Computed values

platinic sulfate (Pt(SO4)2) [#14] was studied in r²SCAN+rVV10, where its calculated minimum direct band gap equals 0.39 eV and its calculated SOC-corrected band gap equals 0.28 eV.